Within r2SCAN+rVV10, Cu(001)/CaO(110) (remark: this method failed a lab check: a work of adhesion's change between two substrates) is found to have a separation work of 1.66 J m⁻², a work of adhesion (lesser of the work of separation and twice the metal surface energy) of 1.66 J m⁻² and a contact angle θ of 100 deg. R-3m RbTmO2(0001) on I-42d CuInSe2(101) was studied in r2SCAN+rVV10, where its ideal work of separation (W_sep) equals 0.364 J m⁻², its minimum distance across the interface d_min equals 3.51 Å and its interfacial dipole equals -3.63 eV. Within r2SCAN+rVV10, Ag(111)/MoN-terminated MoN(11−20) is found to have a separation work of 2.12 J m⁻², a work of adhesion (lesser of the work of separation and twice the metal surface energy) of 2.12 J m⁻², a contact angle θ of 44.7 deg and a separation between the metal and substrate slabs of 2.39 Å. Within r2SCAN+rVV10, Pmc21 AlInN2(010) [wurtzite (10-10)] on P63mc AlN(11-20) is found to have an ideal work of separation (W_sep) of 1.84 J m⁻², a minimum distance across the interface d_min of 1.62 Å and an interfacial dipole of 0.144 eV. Within r2SCAN+rVV10, a Pca21 HfO2(100)/P63mc ZnO(10-10) junction is found to have an ideal work of separation (W_sep) of 1.85 J m⁻², a minimum distance across the interface d_min of 1.96 Å and an interfacial dipole of 0.555 eV. an I4/mcm W2B(001)/Fm-3m Cu(100) junction, lattice match 3 was studied in r2SCAN+rVV10, where its ideal work of separation (W_sep) equals 4.22 J m⁻², its minimum distance across the interface d_min equals 2.56 Å and its work function of W2B minus that of Cu equals 0.773 eV. a C2/m NbAs2(001)/P-43m Cu3NbS4(110) junction was studied in r2SCAN+rVV10 (remark: this method failed a lab check: work of separation), where its ideal work of separation (W_sep) equals 1.76 J m⁻². Within r2SCAN+rVV10, a P213 RhSi(110)/P-4m2 InGaP2(112) [zincblende (110)] junction (remark: this method failed a lab check: work of separation) is found to have an ideal work of separation (W_sep) of 1.41 J m⁻².